First-principles data

compound	space group	system	method	result
FeB2O4	#82	-	r2SCAN+U, with HSE06's ε∞	highest phonon frequency at Γ with the non-analytical term correction 1185 cm^-1; width of the negative-permittivity region between 770 and 1250 cm⁻¹ 193 cm^-1
CdSb2Te4	#166	temperature: 600, bands: hse06, carriers: holes, doping: 19	AMSET without the carriers' screening of phonons (r2SCAN's bands fitted to HSE06's, with spin-orbit coupling)	ratio of POP to total scattering rate for holes in the pristine crystal at T = 600 K 90 %; hole POP scattering rate at 600 K (undoped crystal) 95.9 per ps; hole conductivity σ_p from AMSET (10¹⁹ holes/cm³, 600 K) 43 S/cm; thermoelectric power from AMSET for 10¹⁹ holes/cm³ at 600 K 342 uV/K
LuScPdB3C3Bi	#146	(01-18) facet	DFT-r2SCAN	specific surface energy 1.6 J m⁻²
RbLi2I3	#44	-	r2SCAN+rVV10	bulk modulus K 12 GPa